Calculated properties

compound	system	functional	remark	vertical level above valence band of Al0.25Ga0.75N (charge +2 to +1) [eV]	relaxation energy after the vertical transition (charge +2 to +1) [eV]	mass-weighted displacement ΔQ between the charge states (+2/+1) [amu^½ Å]
N_O near the interface of the SiO₂-capped polar faces of Al₀.₂₅Ga₀.₇₅N	SiO₂/Al₀.₂₅Ga₀.₇₅N interface #2 (N-polar, (0001̄)), 2.5 Å on the amorphous SiO₂ side, bonded to 2 Si	HSE	one site in one model; includes a wider rearrangement of the stack; not converged with the cell's size; this method missed its lab check; includes rebonding	2.65	1.74	14.1